SnSi$_{9}$ in C2/m, (11$\bar{1}$) surface
functional: r²SCAN
γ$_{surf}$: 1.38 J/m^2

Li$_{3}$Ga$_{3}$N$_{4}$ in I$\bar{4}$2m, (114) surface
functional: r²SCAN
remark: may be polar
γ$_{surf}$: 1.10 J/m^2

BiSe in Cmcm, (010) surface
functional: r2SCAN+D4
remark: perhaps lowered by a distortion
γ$_{surf}$: 0.22 J/m^2

BeGa$_{2}$SiN$_{4}$ in I$\bar{4}$, (110) surface
functional: GGA-PBEsol
γ$_{surf}$: 3.24 J/m^2

Pr2PdSn6 in Cmmm, (101) surface
functional: r²SCAN
γ$_{surf}$: 0.89 J/m^2

PdBi in Cmc21, (111) surface
functional: r²SCAN
γ$_{surf}$: 0.57 J/m^2

Pd$_{5}$Tl$_{3}$ in P$\bar{3}$m1, (11$\bar{2}$0) surface
functional: r²SCAN
γ$_{surf}$: 0.79 J/m^2

NbO(PO$_{4}$) in P4/n, (001) surface
functional: r2SCAN+rVV10
γ$_{surf}$: 0.59 J/m^2

Tl$_{11}$CuPa$_{4}$F$_{32}$ in Cm, (011) surface
functional: r²SCAN
remark: perhaps lowered by a distortion
γ$_{surf}$: 0.17 J/m^2

ε-Fe2N-type V$_{2}$C, (11$\bar{2}$2) surface
functional: r²SCAN
γ$_{surf}$: 3.19 J/m^2

LiBiO$_{2}$(OH)$_{2}$ in C2/c, (310) surface
functional: r2SCAN+D4
γ$_{surf}$: 0.50 J/m^2

Ta$_{8}$MoN$_{15}$ in C2/m, (010) surface
functional: r²SCAN
γ$_{surf}$: 1.29 J/m^2

stannite-type Cu$_{2}$ZnSiTe$_{4}$, (001) surface
functional: r²SCAN
remark: may be polar
γ$_{surf}$: 0.91 J/m^2

Ti$_{3}$C in R$\bar{3}$m, (0001) surface
functional: GGA-PBEsol
γ$_{surf}$: 2.00 J/m^2

Cu$_{17}$GaP$_{9}$ in I$\bar{4}$m2, (301) surface
functional: r²SCAN
γ$_{surf}$: 0.72 J/m^2

Mg$_{4}$ZnO$_{5}$ in C2/m, (10$\bar{1}$) surface
functional: r2SCAN+rVV10
γ$_{surf}$: 1.22 J/m^2

Ti$_{3}$C$_{2}$Bi$_{2}$ in R$\bar{3}$m, (0001) surface
functional: r2SCAN+rVV10
γ$_{surf}$: 0.20 J/m^2

NbIrPt6B in P4/mcc, (102) surface
functional: r2SCAN+rVV10
γ$_{surf}$: 1.68 J/m^2

Rh$_{3}$Pt$_{2}$Ge in P3m1, (0001) surface
functional: r2SCAN+rVV10
γ$_{surf}$: 1.72 J/m^2

Cs$_{3}$TiS$_{3}$ in P$\bar{1}$, (10$\bar{1}$) surface
functional: r²SCAN
γ$_{surf}$: 0.19 J/m^2

KNb$_{3}$Mo$_{2}$O$_{14}$ in R$\bar{3}$m, (0001) surface
functional: r²SCAN
γ$_{surf}$: 0.09 J/m^2

Pt$_{5}$Cu$_{2}$Si in Pbam, (031) surface
functional: r²SCAN
γ$_{surf}$: 1.72 J/m^2

Ca2Cu2Zn in Immm, (310) surface
functional: GGA-PBEsol
γ$_{surf}$: 0.82 J/m^2

PaV$_{2}$Si$_{2}$C in I4/mmm, (114) surface
functional: r²SCAN
γ$_{surf}$: 1.33 J/m^2